Simulation summary

crystal  symmetry  case  method  remark  result
Hf2ZrNbS8  No. 6  neutral S_i, relative to the pure elements, supercell of 24 atoms  r²SCAN  doubtful: it includes the strain energy of another functional's geometry  formation energy 1.4 eV
CoCu2Al8(001)  No. 12  d_slab = 14.9 Å  LDA  -  vacuum work function 4.4 eV
In2Au2Sn(10-11)  No. 164  d_slab = 10.1 Å  MACE-MPA-0 (machine-learned potential)  -  γ_surf 0.5 J/m^2
K2Na2OBr2  I4/mmm  -  PBEsol  doubtful: the cell and its end members may not have kept one structure  enthalpy of mixing ΔH_mix from the I4/mmm end members K4OBr2 and Na4OBr2 67.31 meV atom⁻¹
CoNi3Si8  No. 65  neutral Si_i, 24-atom supercell  r²SCAN  -  electronic DOS in a window of about ±0.4 eV centered on the Fermi energy 0.268 states/eV per atom
MnPd2Au  P4/mmm  -  PET-OMat-S (machine-learned potential)  -  bulk elastic modulus 138 GPa
HfSnSSe3  No. 156  neutral S_Se (site 1 of 6), relative to the pure elements, supercell of 36 atoms  rev-vdW-DF2  doubtful: it includes the strain energy of another functional's geometry  formation energy -0.3 eV
Y2PdGe  Amm2  (010) surface, 5.8 Å film  HSE12  -  electronic DOS in a window of about ±0.2 eV centered on the Fermi energy 0.597 states/eV per atom
CaRu2C2  No. 139  -  r²SCAN  -  electronic DOS in a window of about ±0.2 eV centered on the Fermi energy 0.354 states/eV per atom
germanium ditelluride(001)  No. 15  d_slab = 17.2 Å  r²SCAN  -  E_vac − E_VBM 5.5 eV
NbMo3  No. 71  -  r²SCAN  -  bulk elastic modulus 249 GPa
Ta4Nb2C3  No. 157  neutral Nb_i, 27-atom supercell  r²SCAN  -  electronic DOS in a window of about ±0.4 eV centered on the Fermi energy 0.397 states/eV per atom
Mg5ZnO6  Pmmm  Cl substituting for O (site 3 of 4), 1 in 24  LDA  -  computed max. energy gap near E_F 3.098 eV; computed E_gap (HOMO-LUMO) 0.000 eV
FePd5Cu6(001)  No. 71  d_slab = 17.2 Å  WC  -  electronic DOS in a window of about ±0.2 eV centered on the Fermi energy 0.595 states/eV per atom; spin polarization P close to the Fermi level -40.37 %; largest local spin magnetic moment μ_spin 3.219 μ_B
Ca5MnSe6  No. 12  -  N12  -  largest local spin magnetic moment μ_spin 4.291 μ_B
VGeSb  -  (100) film, about 7 Å thick (on the ordered crystal's own axes), with Ta for the outermost V  LDA  -  vacuum work function 4.6 eV